First-principles data

(010)-oriented HgZn₂Te₃ surface [Cc, #9], 6.6 Å thick layer | DFT-HSE06 | conduction band minimum below the vacuum level: 3.50 eV
(100)-oriented VIr₅ surface [Cmmm, #65], 5.7 Å thick layer | DFT-r2SCAN | mean nearest-neighbor separation: 2.599 angstrom | film thickness (nucleus to nucleus): 3.661 angstrom | smallest interatomic separation: 2.542 angstrom